Al3Pt2Ir (space group P4/mmm, #123) / r²SCAN / width of the energy range where the principal components of Re ε differ in sign: 0.00 eV / mean ε2 over 800–2500 nm (interband only, no Drude term): 21
Mn2Ra2OSe2F2 (space group I4/mmm, #139) / r²SCAN / EFG Vzz (F): 1.02 ×10²¹ V/m² / fluorine electric field gradient (EFG) asymmetry parameter: 0.00
magnesium selenide (space group I4/m, #87) / r2SCAN+rVV10 / mean Bader charge on magnesium atoms: 1.66 e / mean Bader charge on selenium atoms: -1.66 e
SrFe4Cm3O12 (space group Pm, #6) / HSE06 / largest absolute local magnetic moment on Cm (within atomic spheres): 6.45 Bohr magnetons / maximum absolute local magnetic moment on Fe (atomic-sphere integration): 3.87 Bohr magnetons / maximum absolute local magnetic moment on O (atomic-sphere integration): 0.11 Bohr magnetons
Fe2K3O4 (space group Fdd2, #43) / r2SCAN+U / mean Bader charge on potassium atoms: 0.81 e / mean Bader charge on iron atoms: 1.52 e / mean Bader charge on oxygen atoms: -1.37 e
Au4Pd2Sr (space group I4/mmm, #139) / r²SCAN / second-order elastic constant C11: 153 GPa / second-order elastic constant C12: 117 GPa / second-order elastic constant C13: 77.7 GPa / second-order elastic constant C33: 192 GPa / second-order elastic constant C44: 27.9 GPa / second-order elastic constant C66: 51.8 GPa
Pa2K2S5 (space group Cmce, #64) / r2SCAN+rVV10 / distance to the convex hull: 0.0 meV per atom / atomization energy per atom: 5.29 eV per atom / D_calc: 5.27 g/cc / formation energy with SOC: -1.856 eV per atom
diyttrium tritelluride (space group Fddd, #70) / r2SCAN+rVV10 / average electron effective mass: 0.34 m_0